DFT results

According to r2SCAN+D3(BJ)+SOC, a two-dimensional (2D) nanosheet of NbSn2PtS8 (P2/m) (1L nanosheet) has an energy of cleavage of 0.33 J m⁻².

According to DD-RSH-CAM, a substitutional vanadium impurity at the Al site in 2H-silver aluminate (1/8 substitution) (remark: doubtful) has a calculated maximum gap around the Fermi energy of 3.215 eV. Experimentally, undoped AgAlO2 (β, cristobalite type) has a band gap of 2.95 eV.

At the DFT (r2SCAN) level, LaCo5P3 (Cmcm) shows a lattice constant a of 3.604 angstrom, a unit cell dimension b of 11.38 angstrom and a length of lattice vector c of 11.35 angstrom.

According to DFT (LDA), a two-dimensional (2D) nanosheet of Mg2Al2Se3Te2 (P-3m1) (2L) has an electron affinity (EA) of 3.14 eV.

At the DFT (r2SCAN) level, RbK2Cl3 (Immm) shows a ΔE_f of -2.22 eV per atom.

At the DFT (r2SCAN) level, a neutral missing Cu atom (v_Cu) in Ca2Cu3Ge (P6_3/mmc) (supercell size: 36 atoms) shows a density of electronic states g(E) within roughly 0.4 eV on either side of the Fermi level of 0.380 states/eV per atom.

According to hybrid DFT (HSE06), the (11-20) surface of AlSiCN (P3m1) (10.8 Å film) has an electron affinity (EA) of 2.82 eV.

At the hybrid DFT (HSE06) level, Al4N2PAs(11-20) (P3m1) (8.8 Å slab) (remark: doubtful: it includes the strain energy of another functional's geometry) shows a specific surface energy of 0.17 J m⁻².

According to DFT (r2SCAN), YMoN3(100) (Ama2) (7.4 Å slab) has an E_vac − E_VBM of 4.67 eV.

According to MS1, a substitutional Br impurity at the O site (Br_O) in CaO (calcium oxide) (1/16 substitution) (remark: doubtful: it includes the strain energy of another functional's geometry) has a ΔE_sub of 6.41 eV.

At the DFT (r2SCAN) level, In3Al2GaAs3Sb3 (P31m) shows a bulk modulus K of 56 GPa.

At the DFT (r2SCAN) level, Mn3Pt2Ni5 (Pmmm) shows a lattice constant a of 2.767 angstrom, a unit cell dimension b of 3.305 angstrom, a length of lattice vector c of 13.81 angstrom, a ρ_calc of 11.16 g/cc, a mean nearest-neighbour distance of 2.547 angstrom and a shortest interatomic contact of 2.514 angstrom.

According to r2SCAN+rVV10, CrRu3 (Imm2) has a density of electronic states g(E) within roughly 0.2 eV on either side of the Fermi level of 0.967 states/eV per atom and an average v_F of 4.158 10⁵ m/s.

At the DFT (r2SCAN) level, a substitutional Se impurity at the Te site (Se_Te) (next to 3 Ca and 3 La) in CaLa3Te4 (P6_3/mmc) (x_Se = 3.12%) shows a density of electronic states g(E) within roughly 0.4 eV on either side of the Fermi level of 0.582 states/eV per atom.

At the r2SCAN+SOC level, a substitutional Ga impurity at the In site (Ga_In) in damiaoite (PtIn2) (1/16 substitution) shows a ΔE_sub of 0.19 eV.

According to DFT (r2SCAN), a neutral I self-interstitial (I_i) in Sc7NiI12 (R-3) (supercell size: 40 atoms) has a net spin magnetization integrated over the cell of 1 Bohr magnetons and a maximum spin magnetic moment on a single atom of 0.447 Bohr magnetons.

At the hybrid DFT (HSE06) level, a substitutional Rh impurity at the Ir site (Rh_Ir) in CrIr (P-6m2) (1/18 substitution) shows a ΔE_sub of 0.24 eV.

According to MACE-MPA-0 (machine-learned potential), Ti5CrSi2 (P-4m2) has a V/N of 14.5 A^3/atom.

According to DFT (r2SCAN), a neutral Rh-on-In antisite in Mg6RhIn2 (P31m) (54-atom cell) has a density of electronic states g(E) within roughly 0.4 eV on either side of the Fermi level of 0.364 states/eV per atom.

At the PET-OMat-S (machine-learned potential) level, a neutral Te-on-Nb antisite defect (Te_Nb) in 2H-niobium ditelluride (P6_3/mmc) (24-atom cell, Te-rich growth conditions) (remark: doubtful: it includes the strain energy of another functional's geometry) shows a defect formation energy of 1.28 eV.

According to DFT (r2SCAN), LaAuO(11-20) (R-3m) (8.1 Å slab) has an E_vac − E_VBM of 3.79 eV.

According to HISS, Ca3InO (P6_3/mmc) has a calculated bandgap of 0.00 eV.

According to PET-OMAD-S (machine-learned potential), a substitutional As impurity at the S site (As_S) (next to 1 Mo and 2 Nb) in a sheet of NbMoS2Se2 (1/12 substitution) has a ΔE_sub of 1.96 eV.

At the hybrid DFT (HSE06) level, BaSrTiMnSe6 (P3m1) (remark: doubtful: it includes the strain energy of another functional's geometry) shows a ΔE_f of -1.35 eV per atom.

At the DFT (r2SCAN) level, Ca2Sc3InO8 (Cm) shows a CBM effective mass of 1.11 m_e.

According to DFT (PBEsol), the (100) surface of SrSnS2 (Pmn21) (8.3 Å film) has an electron affinity (EA) of 3.20 eV.

At the DFT (r2SCAN) level, a neutral Co interstitial in Cs2CoS2F (P-3m1) (24-atom cell) (remark: doubtful: the moment doesn't fit the electron count, so bands are partly filled on this k-mesh) shows a net spin magnetization integrated over the cell of 2.125 Bohr magnetons and a maximum spin magnetic moment on a single atom of 1.693 Bohr magnetons.

At the DFT (PBEsol) level, a substitutional Ga impurity at the Cd site (Ga_Cd) (site 3 of 3) in Cd3Zn2Te5 (Cm) (1/9 substitution) (remark: doubtful) shows a net spin magnetization integrated over the cell of 0.241 Bohr magnetons and a maximum spin magnetic moment on a single atom of 0.052 Bohr magnetons.

According to HSEsol, Zr2Ni2Sn(100) (P4_2/mnm) (14.0 Å slab) has an E_vac − E_F of 3.62 eV.

According to DFT (LDA), ilmenite-type zinc metagermanate (R-3) (remark: doubtful: it includes the strain energy of another functional's geometry) has a ΔE_f of -1.93 eV per atom.

At the DFT (r2SCAN) level, a two-dimensional (2D) nanosheet of TaMoSe4 shows a density of electronic states g(E) within roughly 0.4 eV on either side of the Fermi level of 0.483 states/eV per atom.

At the DFT (r2SCAN) level, a substitutional Cd impurity at the Na site (Cd_Na) (site 2 of 2) in Na2YInI6 (R3) (1/6 substitution) shows a net spin magnetization integrated over the cell of 1 Bohr magnetons and a maximum spin magnetic moment on a single atom of 0.483 Bohr magnetons.